First-principles data

When RuMoWV(110) surface (F-43m, #216) (6.5 Å slab) is calculated with PBEsol, the DOS within ~0.2 eV of EF is 1.102 states/eV per atom.
We ran PBEsol on the point defect Al_{Ga} in Ga2V3C (P4132, #213) (1 out of 8) and found that its substitution energy E_sub is -0.04 eV.
We ran PBEsol on the point defect Ag_{Pd} in A15 PdV3 (1 out of 8) and found that its substitution energy E_sub is 1.61 eV.
We ran rSCAN on a neutral H interstitial in CsCd4P3 (P4/mmm) (32-atom cell, from the pure elements) (remark: doubtful: it includes the strain energy of another functional's geometry) and found that its E_form is 0.75 eV.
When the point defect Ge_{C} (site 5 of 6) in Nb3Ta2HfC6 (P3m1, #156) (1 out of 24) is calculated with r2SCAN, the substitution energy E_sub is 3.68 eV.
When PrB4 (P4/mbm, #127) is calculated with rMS-RPBEl (remark: doubtful: it includes the strain energy of another functional's geometry), the enthalpy of formation is -0.63 eV/atom.
We ran PBEsol on Ni3Sn-type AlLa3(0001) surface (8.1 Å slab) and found that its surface energy per unit area is 0.93 J m⁻².
We ran HISS on SnCd3Se4(100) surface (I-42m, #121) (15.6 Å slab) and found that its IP is 5.64 eV.
When the (001) surface of Sc2FeAl4Ge2 (I4/mmm) (9.4 Å film) is calculated with r2SCAN, the work function Φ is 3.32 eV.
We ran r²SCAN+rVV10 on TiNb2Cu12 (I4/m) (remark: doubtful: it includes the strain energy of another functional's geometry) and found that its enthalpy of formation is 0.05 eV/atom.
We ran EV93 on the (010) surface of In3GaN2As2 (Cm) (7.7 Å film) and found that its calculated Eg^dir is 0.835 eV.
We ran HSE06+D3(BJ) on I substituting for S in WSSe (P-6m2) (1 in 8) (remark: doubtful: it includes the strain energy of another functional's geometry) and found that its substitution energy E_sub is 2.61 eV.
We ran PBEsol on Ti23SbAl8C16 (P3m1, #156) and found that its DOS within ~0.4 eV of EF is 0.334 states/eV per atom.
We ran r²SCAN+rVV10 on Bi3Sb2Se (C2/m, #12) and found that its DOS within ~0.4 eV of EF is 0.462 states/eV per atom.
When Fe3Ti2Sb2(11-20) surface (R3m, #160) (6.3 Å slab) is calculated with r²SCAN+rVV10 (remark: doubtful: the gap is so narrow that the bands may be crossed or inverted), the calculated band-gap energy is 0.02 eV.
When Ti3Pb2O8 (C2/m, #12) is calculated with r2SCAN, the volume is 13.9 Å^3/atom.
We ran MEAM (force field) on PtFe3(100) surface (I4/mmm, #139) (9.1 Å slab) and found that its surface energy per unit area is 2.69 J m⁻².
We ran PBEsol on Ti4C2O(001) surface (C2/m, #12) (9.2 Å slab) and found that its work function Φ is 4.42 eV.
We ran r²SCAN+rVV10 on the point defect Cu_{Fe} in Pd6FeW (P4/mmm, #123) (1 out of 4) and found that its substitution energy E_sub is -0.58 eV.
When the point defect V_{H}^{0} (site 2 of 3) in CaRbH6N3 (C2/c, #15) (simulation box of 44 atoms) is calculated with HSE06 (remark: doubtful), the calculated widest band gap in the vicinity of the Fermi level is 2.521 eV.
When Ga10RhIr3Ba2 (Cm, #8) is calculated with r²SCAN+SOC, the DOS within ~0.4 eV of EF is 0.421 states/eV per atom.
When Ni3Fr2S4(110) surface (Fmmm, #69) (5.1 Å slab) is calculated with HSE06, the total magnetic moment per atom is 0.22 μ_B/atom.
We ran r²SCAN+rVV10 on Mn2MgF6(0001) surface (R-3, #148) (15.2 Å slab) and found that its total magnetic moment per atom is 1.11 μ_B/atom.
When the (110) surface of VSnS4 (Imma) (7.4 Å film) is calculated with HSEsol (remark: doubtful), the work function Φ is 5.88 eV.
When Zn2BeTeSe2 (Cm, #8) is calculated with r2SCAN, the directional harmonic mean hole mass ⟨1/mh*⟩⁻¹ is 0.330 m₀, the Hill-averaged shear modulus GH is 33.04 GPa, the E_VRH is 84.30 GPa, the alloy formation enthalpy from the P3m1 parent compounds BeZn2Te3 and BeZn2Se3 is 20.07 meV atom⁻¹, the Poisson's ratio from the Hill-averaged bulk and shear moduli is 0.276 and the longitudinal sound speed in the polycrystalline material is 4.537 km/s.
We ran r2SCAN on GaAl3Co2Ir4Hf2Ti4 (Fmm2, #42) and found that its ρ_calc is 11.11 g/cm3, its mean nearest-neighbor separation is 2.624 Å, its cell parameter a is 8.168 Å, its b-axis length is 8.171 Å, its cell parameter along the c axis is 14.21 Å and its average distance from Al to its 13 nearest neighbors is 2.799 Å.
We ran r2SCAN on the point defect Li_{Zn} (next to 1 Ge and 4 Zn) in Zn5Sr2Ge3 (Cmm2, #35) (1 out of 15) and found that its substitution energy E_sub is 0.36 eV.
We ran r2SCAN on Zn2SiF8(010) surface (C2/m, #12) (9.7 Å slab) and found that its surface energy per unit area is 0.58 J m⁻².
We ran HSE06 on Sn2Pb2S3Te(100) surface (P-1, #2) (6.9 Å slab) (remark: doubtful: the cells may differ in a second way, such as a distortion that only some of them made, so their differences needn't come from the stated change) and found that its IP is 4.94 eV.
We ran GFN1-xTB (tight binding) on the point defect P_{Se} (site 1 of 2) in WNbS3Se (P3m1, #156) (with 25% phosphorus) (remark: doubtful: it relaxed to a cell whose proportions differ from the given one's by over 8%) and found that its DOS within ~0.4 eV of EF is 0.643 states/eV per atom.
When Ga substituting for Hf in HfB2 (P-3m1) (1 in 18) is calculated with AM05 (remark: doubtful: the k-mesh, or the interpolation on it, may be too coarse), the DOS within ~0.4 eV of EF is 0.084 states/eV per atom.
When the point defect V_{Co}^{0} in CoSi4 (P3121, #152) (simulation box of 30 atoms) is calculated with r2SCAN (remark: doubtful: the average over energy may be far from the value at the Fermi level itself, and can even change the other way), the DOS within ~0.4 eV of EF is 0.266 states/eV per atom.